DFT results

gas-phase DEA reaction VOBr2 + e⁻ → VOBr + Br⁻ by ωB97M-V//ωB97X-D3(BJ) (remark: not checked against measurements; unsure, as CCSD(T) disagrees) → thermodynamic threshold (T = 0 K) -0.10 eV
the gas-phase dissociative ionization e⁻ + CuCl(thf) → Cu(thf) + Cl⁺ + 2 e⁻, thf: tetrahydrofuran by PBE0-D3(BJ)//ωB97X-D3(BJ) (remark: not checked against measurements) → thermodynamic threshold (T = 0 K) 17.73 eV
dissociative electron ionisation of an isolated CF3CO molecule giving neutral CF2CO, F⁺ and 2 outgoing electrons, parent molecule: trifluoroacetyl radical by CCSD(T)//ωB97X-D3(BJ) (remark: not checked against measurements) → thermodynamic threshold (T = 0 K) 21.18 eV
the gas-phase dissociative ionization e⁻ + InH2Me → InHMe + H⁺ + 2 e⁻ by B2GP-PLYP-D3(BJ)//ωB97X-D3(BJ) (remark: not checked against measurements) → thermodynamic threshold (T = 0 K) 16.51 eV
gas-phase DEA channel ZrF2(OH)2 + e⁻ → ZrF2(OH)⁻ + OH by B2GP-PLYP-D3(BJ)//ωB97X-D3(BJ) (remark: not checked against measurements) → thermodynamic threshold (T = 0 K) 4.76 eV
gas-phase DEA reaction AlOBr + e⁻ → AlBr + O⁻ by r2SCAN-D4//ωB97X-D3(BJ) (remark: not checked against measurements) → thermodynamic threshold (T = 0 K) 3.09 eV
the gas-phase dissociative ionization e⁻ + TiCl4 → TiCl3⁺ + Cl + 2 e⁻ by r2SCAN-D4//ωB97X-D3(BJ) (remark: not checked against measurements) → thermodynamic threshold (T = 0 K) 12.82 eV
dissociative electron ionisation of an isolated WOCl2 molecule into WCl2⁺, atomic oxygen and 2 outgoing electrons by PBE0-D3(BJ)//ωB97X-D3(BJ) (remark: not checked against measurements; a ground state's spin is unsure) → thermodynamic threshold (T = 0 K) 15.51 eV